Relaxed structures from a DFT study of the gas-phase ligand exchange SnH2(CH3)2 + BH3 → SnH3(CH3) + BH2CH3

They can include metastable forms and fragments. Learned potentials proposed many of the starting structures.

The reactants' complex (1 B, 2 C, 11 H and 1 Sn atoms, singlet), relaxed in ωB97X-D3(BJ):
15
pbc="F F F"
Sn 0.264 -0.017 0.59
C 1.235 1.824 0.129
H 0.809 2.646 0.721
H 2.31 1.749 0.352
H 1.112 2.055 -0.939
C 0.997 -1.576 -0.637
H 0.612 -1.435 -1.657
H 2.096 -1.562 -0.664
H 0.65 -2.548 -0.261
H 0.285 -0.306 2.267
H -1.64 -1.196 0.587
B -2.1 -0.221 -0.005
H -1.384 0.844 0.116
H -3.072 0.161 0.592
H -2.174 -0.418 -1.192
